DFT results

first transition state in the aqueous cleavage of the Ge-Ge bond of Ge(OH)2-Ge on an edge of a ten-atom cage cut from germanium and capped with H, as on a (100) face (a cluster model of germanium) by F⁻, 3 further explicit waters, etchant at 1 mol/L, associative path; at this point: Ge-F forms / B3LYP-D4/C-PCM / Ge-Ge distance (bond to the leaving group): 2.499 Å / magnitude of the imaginary frequency: 96 cm-1 / Ge-F distance (forming bond): 2.258 Å / angle between the forming bond and the bond to the leaving group: 170 degrees
the second transition state in the aqueous cleavage of the Ge-Ge bond of GeH(OH)2-GeH3 (a cluster model of germanium) by HF2⁻ with NH4⁺, 3 further explicit waters, etchant at 1 mol/L, its parts already together, associative path; at this point: Ge-Ge breaks / B3LYP-D4/C-PCM / Ge-Ge distance (bond to the leaving group): 3.457 Å / magnitude of the imaginary frequency: 75 cm-1
first intermediate in the aqueous cleavage of the Ge-Ge bond of Ge(GeH3)(OH)F-GeH3 (a cluster model of germanium) by HF, 3 further explicit waters, etchant at 1 mol/L, associative path; at this point: adduct / B3LYP-D4/C-PCM / Ge-Ge distance (bond to the leaving group): 2.443 Å
third transition state in the aqueous cleavage of the Ge-Ge bond of Ge(OH)2-Ge on an edge of a ten-atom cage cut from germanium and capped with H, as on a (100) face (a cluster model of germanium) by HF2⁻, 3 further explicit waters, etchant at 1 mol/L, associative path; at this point: 2 H transfers / B3LYP-D4/C-PCM / Ge-Ge distance (bond to the leaving group): 4.283 Å / magnitude of the imaginary frequency: 1280 cm-1
intermediate in the aqueous cleavage of the Ge-Ge bond of GeH2(GeH3)-GeH3 (a cluster model of germanium) by OH⁻, 4 further explicit waters, etchant at 1 mol/L, direct path with no adduct; at this point: with the bond broken and a new group on the center / B3LYP-D4/C-PCM / Ge-Ge distance (bond to the leaving group): 4.449 Å / Ge-O distance (new bond): 1.840 Å / angle between the new bond and the bond to the leaving group: 43 degrees